Computed values

| compound | space group | system | functional | remark | workfunction [eV] | experiment |
|---|---|---|---|---|---|---|
| TaCo3 | P63/mmc | (0001) surface, 6.2 Å film | HSE03 | - | 4.77 | - |
| Ba$_{2}$LaAg$_{6}$ | - | film with its surfaces parallel to the (10$\bar{1}$0) planes, about 7 Å thick ({11-20} on the underlying hexagonal axes), with Hg for the outermost Ag | DFT-LDA | - | 3.46 | - |
| La3In2Ga2 | C2/m | (010) surface, 8.3 Å film | HSE06 hybrid DFT | - | 3.14 | - |
| Nb$_{2}$MoGa$_{2}$(100) slab | P4/mbm | 6.7 Å film | DFT (PBEsol) | - | 4.33 | - |
| UAu$_{2}$Al$_{2}$(110) slab | Cmme | 4.3 Å film | MS0 | not the ground state | 4.12 | - |
| NbRhAu(110) slab | I4mm | 7.1 Å film | r2SCAN meta-GGA | - | 4.79 | - |
| CrCo2Ge | Fm-3m | (110) surface, 8.0 Å film | HSE06 hybrid DFT | doubtful | 4.40 | - |
| WSi$_{2}$C$_{3}$(100) slab | Imm2 | 4.6 Å film | HSE06 hybrid DFT | doubtful | 4.55 | - |
| MgTa$_{4}$Rh$_{5}$(101) slab | P4/mmm | 11.4 Å film | r2SCAN+SOC | - | 4.10 | - |
| MgZnBi | - | antimony at the bismuth position (Sb$_{Bi}$) in a sheet, 1 in 8 | PBEsol+SOC | doubtful | 4.06 | - |
| ordered W$_{0.5}$Mo$_{0.5}$Si(110) slab | P4mm | 11.2 Å film | MS-PBEl | - | 4.40 | - |
| ZrNb$_{2}$N(101) slab | P4/nmm | 9.4 Å film | r2SCAN+SOC | - | 3.75 | - |
| Ta$_{5}$W$_{4}$Pd(110) slab | P4/mmm | 9.1 Å film | r2SCAN meta-GGA | - | 4.75 | - |
| barium iridate(10$\bar{1}$0) slab | P6$_{3}$mc | 9.9 Å film | r2SCAN meta-GGA | - | 2.92 | - |
| Ta6RhPt5 | Immm | (001) surface, 17.8 Å film | DFT (PBEsol) | - | 4.57 | - |
| GeSeTe | Pmm2 | atomically thin sheet, 3 layers | r2SCAN+rVV10 | doubtful | 4.62 | - |
| MgAg$_{2}$Cu | - | film with its surfaces parallel to the (110) planes, about 11 Å thick | DFT-LDA | - | 4.28 | - |
| NbW4S8Se2 | Cm | sheet, 1 layer | HSE06 hybrid DFT | - | 5.89 | - |
| SrAu$_{2}$AgZn$_{2}$(10$\bar{1}$0) slab | P$\bar{3}$m1 | 11.6 Å film | DFT-LDA | - | 4.29 | - |
| uranium nitride chloride(100) slab | P4/nmm | 11.4 Å film | PBEsol+SOC | doubtful | 3.15 | - |
| AgCu$_{2}$Al(100) slab | Pmmn | 6.4 Å film | r2SCAN meta-GGA | - | 4.75 | - |
| TiMoC | - | film with its surfaces parallel to the (11$\bar{2}$0) planes, about 8 Å thick, with Zr for the outermost Ti | HSE06 hybrid DFT | - | 3.04 | - |
| NiTeS | - | atomically thin sheet | r2SCAN+rVV10 | doubtful | 4.51 | - |
| PtNi$_{3}$Si$_{4}$(010) slab | P2$_{1}$/m | 8.5 Å film | vdW-DF-cx | - | 4.65 | - |
| VPd(100) slab | Pnma | 4.6 Å film | HSE06 hybrid DFT | - | 4.52 | - |
| TaPd$_{3}$(100) slab | Pmmn | 9.1 Å film | rMS-RPBEl | - | 4.64 | - |
| Zr$_{4}$TaC$_{4}$(100) slab | I4/m | 14.5 Å film | r2SCAN meta-GGA | - | 3.21 | - |
| barium hexaboride(311) slab | Pm$\bar{3}$m | 6.4 Å film | HSE12s | - | 3.40 | BaB6 (Pm-3m): work function 3.45 eV (Richardson work function, thermionic emission) |
| CaCuAl | - | film with its surfaces parallel to the (100) planes, about 14 Å thick (on the ordered crystal's own axes) | optPBE-vdW | - | 4.04 | - |
| La3Bi7 | - | (010) film, about 13 Å thick, with As for the outermost Bi | rev-vdW-DF2 | - | 3.38 | - |
| AuBi2Sb | R-3m | (10-10) surface, 6.2 Å film | DFT (PBEsol) | - | 4.38 | - |
| LaIrAs2 | R-3m | (11-20) surface, 4.1 Å film | GAM | - | 3.49 | - |